First-principles data

* MgCp2 adsorbed on bare Co(0001), intact molecule, surface coverage 1.19 nm^-2: rev-vdW-DF2 (remark: partly dissociated, with a bond stretched by over 18%; at best metastable, as a reacted form is lower in r2SCAN+rVV10) shortest bond from adsorbate Mg to surface Co 2.55 Å